First-principles data

crystal & symmetry & case & method & result \\
\hline
ZrSe$_2$S & P2$_1$/m, monoclinic & - & HSE06+D3 & calculated electronic band gap 1.09 eV \\
AgSbBr$_4$ & C2/c, monoclinic & - & HSE06 & calculated electronic band gap 2.77 eV \\
La2SbI2 & R-3m & - & r2SCAN+rVV10 & D$_{calc}$ 5.55 g/cm^3; decomposition energy (negative if stable) -33 meV atom⁻¹; cohesion energy 4.48 eV per atom; D(E$_F$) 0.36 per eV per atom \\
BiScTe3 & R3m & neutral Bi vacancy & r2SCAN & change in net spin moment caused by a single vacancy 0.00 Bohr magnetons \\
(0001)-oriented BaThPd$_2$P$_2$ surface & P6$_3$/mmc, hexagonal & - & r2SCAN & r2SCAN molecular adsorption energy of H$_2$S -0.74 eV \\
Sb$_{14}$Te$_{13}$Se$_8$ & R-3, rhombohedral & - & r2SCAN+rVV10 & minimum anti-site pair energy 0.98 eV \\
Mg$_2$Ag$_6$Ga & P-62m, hexagonal & - & r2SCAN+rVV10 & D$_{calc}$ 8.33 g/cm^3; decomposition energy (negative if stable) 34 meV atom⁻¹; cohesion energy 2.93 eV per atom; D(E$_F$) 0.23 per eV per atom \\
Li$_2$Sr$_2$HfSe$_5$ & C2/m, monoclinic & - & r2SCAN & D$_{calc}$ 5.17 g/cm^3; decomposition energy (negative if stable) 38 meV atom⁻¹; cohesion energy 4.40 eV per atom \\
CaTi5O11 & Pnma & - & HSE06 & calculated direct gap E$_g$^dir 4.50 eV \\
(112)-oriented LiAg$_7$ surface & P4/mmm, tetragonal & - & r2SCAN & electron work function 4.22 eV \\
Sc$_4$PdZn$_3$ & P4/mmm, tetragonal & - & r2SCAN & net spin moment 0.00 μB/atom \\
(10-14)-oriented Sc$_2$MgN surface & R-3m, rhombohedral & - & r2SCAN & electron work function 3.21 eV \\